- Co3Pd [Imm2], spins ferromagnetic: PBEsol density of states within about 0.4 eV of the Fermi energy 0.958 states/eV per atom, spin polarisation near the Fermi level -66.81 %, largest single-site spin moment (m_max) 1.796 μB
- ordered Hf0.5Zr0.5O2 [Pc], 4.5 GPa: PET-OMAD-S (machine-learned potential) volume per atom 11.1 A^3/atom
- GeSSe, two-dimensional structure, +2% equibiaxial in-plane strain: r2SCAN (remark: doubtful) ionisation energy 6.60 eV
- HfNb3Si2C6 [P3m1]: PBE ΔH_f -0.04 eV atom⁻¹
- VPt2S6, two-dimensional structure, at the lattice parameters of VPt2Se6: PBE mean nearest-neighbor separation 2.428 angstrom, thickness between the outermost atoms 2.509 angstrom, mean distance d_avg of the 3 nearest atoms from the S site 2.432 angstrom
- ordered Sc0.5In0.5N [Pmm2], +1.5% biaxial strain in (001), no Poisson relaxation: PBE CBM effective mass 0.18 m₀
- CoFePt2Ni4 [Pmmm], +1.6% biaxial strain in (001), no Poisson relaxation: LDA net spin moment 0.97 μB per atom
- Co6PtNi [P-6m2], under uniaxial strain of +0.8% in the [0001] direction: PBEsol volume per atom 11.1 A^3/atom
- Hg2PBr, two-dimensional structure: PBEsol mean nearest-neighbor separation 2.559 angstrom, thickness between the outermost atoms 3.958 angstrom, unit-cell edge length a 4.308 angstrom, Hg-site bond distance averaged over the first neighbor shell 2.478 angstrom
- Ta2WCo9 [R3m]: PET-OMat-S (machine-learned potential) volume per atom 11.8 A^3/atom
- A7 Sb, +2% biaxial strain in (0001), no Poisson relaxation: r2SCAN+D3(BJ) (remark: doubtful) density of states within about 0.2 eV of the Fermi energy 0.067 states/eV per atom
- Li2PbSn [P4/mmm]: vdW-DF-cx (remark: without LO-TO splitting) highest phonon wavenumber at q = 0 (without LO–TO splitting) 305 cm-1
- SiGe11 [P3m1]: PBEsol wavenumber of the lowest-lying optical phonon at the Brillouin zone centre (negative if imaginary) 38.95 cm-1
- ZnBiF6 [R-3], under uniaxial strain of +2.4% in the [0001] direction: PET-MAD-S 1.6 (machine-learned potential) (remark: doubtful: it relaxed to a cell whose proportions differ from the given one's by over 8%) volume per atom 14.5 A^3/atom
- Li2SbNbO6 [P4/m]: PBEsol compression modulus 154 GPa
- KMgSb [P4/nmm], -3% biaxial strain in the (001) plane: HSE06@PBE calculated lowest direct bandgap 2.157 eV
- Pd3Nb2Se8 [Pbam]: PBEsol CBM effective mass 0.49 m₀
- ordered Mg0.5Zn0.5O [Pm], +2% isotropic strain within the (010) plane: PBE CBM effective mass 0.26 m₀
- PtSnS [P213], sheared by +1.12% between the [110] and [001] axes: PBEsol (remark: doubtful) hole effective mass m_h* harmonically averaged over directions 0.345 m₀
- TcO3 [Pm-3m]: PBE (remark: doubtful) density of states within about 0.2 eV of the Fermi energy 0.257 states/eV per atom
- MoAl4 [Immm], 2 GPa: LDA net spin moment 0.00 μB per atom
- ZrTa2TiSi4 [Pmm2], under uniaxial strain of +1.5% in the [010] direction: PBE density of states within about 0.2 eV of the Fermi energy 0.553 states/eV per atom, strain energy E_s 1.360 meV atom⁻¹, σ (uniaxial, tension positive) 1.538 GPa
- ZrTiSi2 [Pmn21], +1% biaxial strain in the (001) plane, other dimensions held: PBE density of states within about 0.2 eV of the Fermi energy 0.305 states/eV per atom, strain energy E_s 3.245 meV atom⁻¹, mean biaxial stress (tension positive) 3.291 GPa
- YGa2AlN4 [I-4m2]: PBE volume per atom 11.1 A^3/atom
- AgAu3O2 [R-3m], -0.75% isotropic strain within the (0001) plane: PBEsol CBM effective mass 0.74 m₀
- InScO3 [Pm-3m]: SevenNet-l3i5 (machine-learned potential) ΔH_f -1.80 eV atom⁻¹
- Na2NiAs2 [Cmcm]: PW91 (remark: doubtful: it includes the strain energy of another functional's geometry) ΔH_f -0.36 eV atom⁻¹
- Ga2AlPSb2 [P3m1]: r2SCAN density of states within about 0.2 eV of the Fermi energy 0.029 states/eV per atom
- As3InO4Se2 [Amm2]: LDA density of states within about 0.2 eV of the Fermi energy 0.099 states/eV per atom
- Ca2NbSnO6 [I4/m]: WC volume per atom 13.0 A^3/atom
- CdB2ZrO6 [R-3]: PBEsol hole effective mass m_h* harmonically averaged over directions 1.203 m₀
- FeHI [P63/mmc]: PBEsol (remark: not the ground state) ΔH_f 0.21 eV atom⁻¹